First-principles data

H5Na2Ni in P4/mmm | r2SCAN meta-GGA | shear modulus μ 21 GPa | modulus of elasticity in tension 51 GPa
Li3O10V5 in P-1 | r2SCAN+U | shear modulus μ 69 GPa | modulus of elasticity in tension 167 GPa
Ge3LaNi in I4mm | r2SCAN meta-GGA | shear modulus μ 51 GPa | modulus of elasticity in tension 131 GPa
monoclinic GaAlO3 in C2/m | r2SCAN meta-GGA | shear modulus μ 96 GPa | modulus of elasticity in tension 246 GPa